Simulation summary

HfNbMo (space group Amm2) by DFT (r2SCAN) → calculated band gap including spin-orbit coupling 0.00 eV